Calculated properties

compound & space group & case & theory & remark & result & lab value \\
\hline
W2MoGeSi5 & Cm & (010) surface, 4.6 Å film & DFT (PBE) & - & work function 4.53 eV & - \\
SnGeSi$_{10}$ & No. 6 & - & revPBE & doubtful: the gap is so narrow that the bands may be inverted & hole mass (harmonic mean over directions) 0.252 m_e & - \\
4H-tin(IV) sulfide & - & 2D sheet, N = 2 layers & PBE+D3 & - & electron affinity 5.26 eV & SnS2 (P-3m1): electron affinity = 4.16 eV (single crystal, 300 K, slight surface contamination, possible band bending, XPS and IPES) \\
TaSiAs & No. 129 & (100) surface, 10.4 Å slab & DFT (PBEsol) & - & density of states within about 0.2 eV of the Fermi level 0.443 states/eV per atom & - \\